Computed values

silver at the Σ5 (210)[001] symmetric tilt grain boundary in bcc molybdenum, one solute atom per 0.89 nm² by RPBE (remark: only its sign in r2SCAN was checked against measurements) -> Rice-Wang change in the work of separation per solute atom (negative if embrittling) (solute at its most stable site on either fracture surface) -1.60 eV
isolated neutral Na–Ru atom pair, lowest electronic state found, head-on collision, by centre-of-mass energy by scalar-relativistic ωB97M-V (remark: not checked against measurements) -> distance of closest approach (at 1 eV) 1.931 Å, distance of closest approach (at 3 eV) 1.755 Å, distance of closest approach (at 10 eV) 1.478 Å, distance of closest approach (at 30 eV) 1.231 Å, distance of closest approach (at 100 eV) 0.955 Å, distance of closest approach (at 300 eV) 0.708 Å
amorphous In-Ga-Zn oxide (In:Ga:Zn = 4:2:3), O atom (bonded to 1 Ga and 1 Zn; to 1 In, 1 Ga and 1 Zn without the defect; 2.16 Å from the defect) at an O vacancy (charge +2; the missing O was bonded to 1 In, 2 Ga and 1 Zn; nearest metals In at 2.2 Å, Ga at 2.2 Å, Ga at 2.4 Å, Zn at 3.1 Å and Ga at 3.2 Å) by HSE06 on r2SCAN geometries (remark: such values missed their lab check; a learned potential made the glass; the structure isn't a minimum in HSE06; the sign means little, as η is near 1) -> quadrupole coupling C_Q of ¹⁷O 4.69 MHz
S-covered Cu(111) at a coverage of 13.7 S atoms/nm², starting from the clean surface, 0.66 nm² cell by r2SCAN+rVV10 (remark: a rebuilt layer, which a real surface needn't reach) -> number of broken back bonds in the cell 44
amorphous InGaZnO4 of low density (4.75 g/cm³), O vacancy (charge +1; the missing O was bonded to 3 In; nearest metals In at 2.0 Å, In at 2.2 Å, In at 2.3 Å, Ga at 3.3 Å and Ga at 3.7 Å) by HSE06 (remark: not checked against measurements; a learned potential made the glass) -> energy relative to the mean of the two neighbouring charge states (positive if this form is never stable) 0.42 eV
isolated neutral Rb–Sr atom pair, lowest electronic state found, relative to the separate atoms by scalar-relativistic CCSD(T) (remark: not checked against measurements) -> interaction energy (0.9 Å apart) 301.7 eV, interaction energy (1 Å apart) 206.6 eV, interaction energy (1.1 Å apart) 144.2 eV, interaction energy (1.2 Å apart) 102.3 eV, interaction energy (1.3 Å apart) 73.24 eV, interaction energy (1.4 Å apart) 52.64 eV
gas-phase reaction Mo(NMe2)6 → Mo(NMe2)5 + NMe2 by a collision-limit estimate on PBE0-D3(BJ) (remark: not checked against measurements) -> log10 of an upper bound on the high-pressure rate constant in s⁻¹ (200 °C) 5.0, log10 of an upper bound on the high-pressure rate constant in s⁻¹ (300 °C) 8.0, log10 of an upper bound on the high-pressure rate constant in s⁻¹ (400 °C) 10.0
TaC (tantalum carbide) [Fm-3m, cubic], vacancy-mediated migration of Ge, on C's site, paired with a vacancy of C by optB86b-vdW on r2SCAN geometries (remark: the same calculation in r2SCAN missed its lab check) -> activation energy of diffusion at a fixed vacancy concentration 3.62 eV
*Al(CH2CHCH2)Cl2 → *Al(CH2CHCH2)Cl + *Cl on the Al/Rh-terminated RhAl(110) facet by harmonic transition-state theory on r2SCAN+rVV10//rev-vdW-DF2 (remark: the same calculation in rev-vdW-DF2 missed its lab check on barriers) -> log10 of the forward rate constant in s⁻¹ (200 °C) 10.9, log10 of the forward rate constant in s⁻¹ (300 °C) 11.3, log10 of the forward rate constant in s⁻¹ (400 °C) 11.6, log10 of the backward rate constant in s⁻¹ (300 °C, per site at unit coverages) 9.9, log10 of the reaction probability per collision from the gas (300 °C) 0.0
gaseous RuMe3⁻, singlet, anion of: trimethylruthenium by ωB97X-D3(BJ) -> Hirshfeld charge on the Ru atom 0.04 e, Hirshfeld charge on each methyl ligand -0.35 e
aluminum in place of an tantalum atom in amorphous Ta50Si20N30, mean over sites by RPBE on r2SCAN geometries (remark: not checked against measurements; a learned potential made the glass) -> substitution energy (against bulk Al and bulk Ta) 0.78 eV
AlN(0001) with θ(NH2) = 0.75 and θ(NH3) = 0.25 per top-layer Al atom, reaction N-H* + HfI4 → N-HfI3* + HI, 1.00 nm² cell, gas at 10 Pa by transition-state theory on optB88-vdW//r2SCAN+rVV10 (remark: r2SCAN+rVV10 missed its lab check on sticking probabilities; the adsorbed by-product has given its proton to another atom; the polar slab has an unscreened field) -> log10 of the net rate per site in s⁻¹, ignoring competing reactions (150 °C) 4.0, log10 of the net rate per site in s⁻¹, ignoring competing reactions (250 °C) 3.9, log10 of the net rate per site in s⁻¹, ignoring competing reactions (350 °C) 3.9, log10 of the net rate per site in s⁻¹, ignoring competing reactions (450 °C) 3.8